compound & case & method & remark & substitutional formation energy E$_{f}$ (μ_As from gaseous AsH$_{3}$ minus 3/2 H$_{2}$, μ_Ni from ferromagnetic solid Ni) [eV] \\
\hline
Ni/Si-terminated NiSi(111) with one Ni atom 0.3 Å below the surface replaced by As & axes b < a < c, As relaxes off the site & r2SCAN+rVV10 on rescaled rev-vdW-DF2 geometries & the same calculation in rev-vdW-DF2 missed its lab check on pure metals & -0.31 \\